| Crystal | Space group | Method | Remark | Result |
|---|---|---|---|---|
| MgAg3Ga3 | R-3m | PET-OMAD-S (machine-learned potential) | - | modulus of rigidity (Hill average) 14.10 GPa; modulus of elasticity (Hill average) 39.71 GPa; elastic stiffness coefficient c11 97.54 GPa; elastic stiffness coefficient c12 68.19 GPa; elastic stiffness coefficient c13 49.54 GPa; elastic stiffness coefficient c33 118.0 GPa |
| Be3Se2S | C2/m | HSE06+D3 | - | modulus of rigidity (Hill average) 18.99 GPa; modulus of elasticity (Hill average) 47.90 GPa; ΔE_mix vs. P-3m1 BeSe and P-3m1 BeS 2.376 meV atom⁻¹; Poisson's ratio (Voigt–Reuss–Hill average) 0.261 |
| TaMoAs4 | P2/m | MACE-MPA-0 (machine-learned potential) | - | modulus of rigidity (Hill average) 85.85 GPa; modulus of elasticity (Hill average) 216.2 GPa; highest phonon frequency at q = 0 for the cell used in the calculation 255.4 1/cm; Poisson's ratio (Voigt–Reuss–Hill average) 0.259; polycrystalline P-wave velocity 5.407 km s⁻¹; isotropic aggregate V_S 3.082 km s⁻¹ |
| Mg9InGa2 | P4/mmm | PET-MAD-S 1.6 (machine-learned potential) | - | modulus of rigidity (Hill average) 25.94 GPa; modulus of elasticity (Hill average) 64.50 GPa; elastic stiffness coefficient c11 68.78 GPa; elastic stiffness coefficient c12 28.43 GPa; elastic stiffness coefficient c13 27.66 GPa; elastic stiffness coefficient c33 71.92 GPa |
| NiPt2Ag5 | Cmmm | SevenNet-l3i5 (machine-learned potential) | - | modulus of rigidity (Hill average) 30.63 GPa; modulus of elasticity (Hill average) 85.13 GPa; highest phonon frequency at q = 0 for the cell used in the calculation 183.4 1/cm; ΔE_mix vs. Cmmm Pt3Ag5 and Cmmm Ni3Ag5 -0.789 meV atom⁻¹; Poisson's ratio (Voigt–Reuss–Hill average) 0.390; polycrystalline P-wave velocity 3.694 km s⁻¹ |
| LaZn3Ge | Fmm2 | MACE-MPA-0 (machine-learned potential) | - | modulus of rigidity (Hill average) 39.75 GPa; modulus of elasticity (Hill average) 101.3 GPa; elastic stiffness coefficient c11 128.1 GPa; elastic stiffness coefficient c12 35.23 GPa; elastic stiffness coefficient c13 60.03 GPa; elastic stiffness coefficient c33 104.5 GPa |
| Hf2ZrFe6Al3 | Immm | r2SCAN meta-GGA | doubtful | modulus of rigidity (Hill average) 47.09 GPa; modulus of elasticity (Hill average) 124.0 GPa; highest phonon frequency at q = 0 for the cell used in the calculation 303.4 1/cm; Poisson's ratio (Voigt–Reuss–Hill average) 0.316; polycrystalline P-wave velocity 4.639 km s⁻¹; isotropic aggregate V_S 2.404 km s⁻¹ |
| Sn2PtS6 | C2/m | SevenNet-0+D3(BJ) (machine-learned potential) | - | modulus of rigidity (Hill average) 15.76 GPa; modulus of elasticity (Hill average) 40.91 GPa; Poisson's ratio (Voigt–Reuss–Hill average) 0.297 |
| ordered PbSnS1.5Te0.5 | P-1 | DFT (PBEsol) | doubtful: it relaxed to a cell whose proportions differ from the given one's by over 8% | modulus of rigidity (Hill average) 28.37 GPa; modulus of elasticity (Hill average) 72.56 GPa; Poisson's ratio (Voigt–Reuss–Hill average) 0.279; polycrystalline P-wave velocity 3.659 km s⁻¹; isotropic aggregate V_S 2.027 km s⁻¹; Debye characteristic temperature from elastic data 226.0 K |
| Sc2Co2Zn | Immm | PET-OMat-S (machine-learned potential) | - | modulus of rigidity (Hill average) 37.60 GPa; modulus of elasticity (Hill average) 101.4 GPa; Poisson's ratio (Voigt–Reuss–Hill average) 0.348; polycrystalline P-wave velocity 5.295 km s⁻¹; isotropic aggregate V_S 2.556 km s⁻¹; Debye characteristic temperature from elastic data 341.1 K |
| IrGeSe | P21 | PET-OMAD-S (machine-learned potential) | - | modulus of rigidity (Hill average) 84.25 GPa; modulus of elasticity (Hill average) 211.6 GPa; Poisson's ratio (Voigt–Reuss–Hill average) 0.256; polycrystalline P-wave velocity 4.887 km s⁻¹; isotropic aggregate V_S 2.800 km s⁻¹; Debye characteristic temperature from elastic data 355.3 K |
| InGaSb2 | Pmc21 | PET-MAD-S 1.6 (machine-learned potential) | - | modulus of rigidity (Hill average) 24.13 GPa; modulus of elasticity (Hill average) 61.32 GPa; Poisson's ratio (Voigt–Reuss–Hill average) 0.271; estimated Vickers hardness (empirical correlation) 3.644 GPa; polycrystalline P-wave velocity 3.711 km s⁻¹; isotropic aggregate V_S 2.081 km s⁻¹ |
| BaGaAlS4 | P4/nbm | PET-OMAD-S+D3(BJ) (machine-learned potential) | - | modulus of rigidity (Hill average) 19.28 GPa; modulus of elasticity (Hill average) 49.27 GPa; elastic stiffness coefficient c11 64.53 GPa; elastic stiffness coefficient c12 16.92 GPa; elastic stiffness coefficient c13 19.30 GPa; elastic stiffness coefficient c33 99.08 GPa |
| Co2AgCu3 | P3m1 | PET-OMat-S (machine-learned potential) | - | modulus of rigidity (Hill average) 48.08 GPa; modulus of elasticity (Hill average) 129.6 GPa; elastic stiffness coefficient c11 226.4 GPa; elastic stiffness coefficient c12 126.6 GPa; elastic stiffness coefficient c13 86.35 GPa; elastic stiffness coefficient c33 231.4 GPa |
| Ti2Au2AlTl | P-4m2 | r2SCAN meta-GGA | - | modulus of rigidity (Hill average) 47.67 GPa; modulus of elasticity (Hill average) 126.4 GPa; ΔE_mix vs. F-43m TiAuAl and F-43m TiAuTl -4.908 meV atom⁻¹; Poisson's ratio (Voigt–Reuss–Hill average) 0.326; polycrystalline P-wave velocity 4.295 km s⁻¹; isotropic aggregate V_S 2.183 km s⁻¹ |
| In6Al2PtO8 | Fm-3m | HISS+SOC | - | modulus of rigidity (Hill average) 70.22 GPa; modulus of elasticity (Hill average) 184.0 GPa; elastic stiffness coefficient c11 294.8 GPa; elastic stiffness coefficient c12 94.62 GPa; elastic stiffness coefficient c44 55.22 GPa; highest phonon frequency at q = 0 for the cell used in the calculation 663.7 1/cm |
| BeAg2SnS4 | I-42m | DFT (PBEsol) | - | modulus of rigidity (Hill average) 22.41 GPa; modulus of elasticity (Hill average) 60.76 GPa; elastic stiffness coefficient c11 82.87 GPa; elastic stiffness coefficient c12 60.68 GPa; elastic stiffness coefficient c13 61.23 GPa |
| Ba3In2As4 | C2/m | PET-MAD-S 1.6 (machine-learned potential) | - | modulus of rigidity (Hill average) 15.46 GPa; modulus of elasticity (Hill average) 40.00 GPa; Poisson's ratio (Voigt–Reuss–Hill average) 0.294; polycrystalline P-wave velocity 3.116 km s⁻¹; isotropic aggregate V_S 1.684 km s⁻¹; Debye characteristic temperature from elastic data 176.5 K |
| Zr2Ta3C5 | I4/mmm | MACE-MPA-0 (machine-learned potential) | - | modulus of rigidity (Hill average) 211.1 GPa; modulus of elasticity (Hill average) 521.2 GPa; elastic stiffness coefficient c11 602.1 GPa; elastic stiffness coefficient c12 220.5 GPa; elastic stiffness coefficient c13 161.7 GPa; elastic stiffness coefficient c33 650.2 GPa |
| MgNiO3 | R-3 | DFT (PBEsol) | - | modulus of rigidity (Hill average) 89.98 GPa; modulus of elasticity (Hill average) 231.4 GPa; elastic stiffness coefficient c11 317.8 GPa; elastic stiffness coefficient c12 138.3 GPa; elastic stiffness coefficient c13 115.9 GPa; elastic stiffness coefficient c33 259.0 GPa |
| Ga7BAs4Sb4 | Amm2 | DFT (PBEsol) | - | modulus of rigidity (Hill average) 39.42 GPa; modulus of elasticity (Hill average) 97.86 GPa; Poisson's ratio (Voigt–Reuss–Hill average) 0.241; estimated Vickers hardness (empirical correlation) 5.952 GPa |
| TiNb5Co6 | Immm | PET-OMat-S (machine-learned potential) | - | modulus of rigidity (Hill average) 68.14 GPa; modulus of elasticity (Hill average) 182.2 GPa; Poisson's ratio (Voigt–Reuss–Hill average) 0.337; polycrystalline P-wave velocity 5.708 km s⁻¹; isotropic aggregate V_S 2.832 km s⁻¹; Debye characteristic temperature from elastic data 391.6 K |
| Ca2WO5 | C2 | SevenNet-0 (machine-learned potential) | doubtful: it relaxed to a cell whose proportions differ from the given one's by over 8% | modulus of rigidity (Hill average) 28.22 GPa; modulus of elasticity (Hill average) 76.40 GPa; Poisson's ratio (Voigt–Reuss–Hill average) 0.354; polycrystalline P-wave velocity 5.210 km s⁻¹; isotropic aggregate V_S 2.479 km s⁻¹; Debye characteristic temperature from elastic data 332.6 K |
| TaRuAu | I4mm | DFT (PBEsol) | - | modulus of rigidity (Hill average) 60.58 GPa; modulus of elasticity (Hill average) 167.1 GPa; elastic stiffness coefficient c11 284.8 GPa; elastic stiffness coefficient c12 269.3 GPa; elastic stiffness coefficient c13 174.3 GPa; elastic stiffness coefficient c33 292.6 GPa |